Calculated properties

Within DFT (LDA), Te incorporated on the Se sublattice (TeSe) in PdSe2 (No. 14) (with 12.5% tellurium) is found to have a calculated gap between filled and empty levels of 0.172 eV. N incorporated on the O sublattice (NO) (site 2 of 8) in SiO2 (No. 12) (1-in-24 replacement) was studied in GW (G0W0@r²SCAN), where its calculated gap between filled and empty levels equals 4.825 eV.